{"compound": "amorphous oxide of Ga and Zn in the atomic ratio 2:1", "system": "O atom (bonded to 2 Ga and 1 Zn; 3.85 Å from the defect) at an O vacancy holding two H (charge 0; as two H on metals; the missing O was bonded to 3 Ga; nearest metals Ga at 1.9 Å, Ga at 2.0 Å, Ga at 2.4 Å, Ga at 3.3 Å and Ga at 3.4 Å)", "method": "r²SCAN", "remark": "not checked against measurements; a learned potential made the glass; with the core hole its sign may differ", "initial-state chemical shift of the O 1s binding energy from its mean in the defect-free film [eV]": -0.42, "defect-induced initial-state shift in the O 1s binding energy of the same atom [eV]": 0.01}
{"compound": "3C-SiC", "space_group": "No. 216", "system": "As_i", "method": "r2SCAN with HSE06 band edges", "remark": "a lower state may be missing; an unsure finite-size correction; the guest may have taken a host atom's site", "ε(5+/2+) − E_v [eV]": 0.75, "E_c − ε(5+/2+) [eV]": 1.47}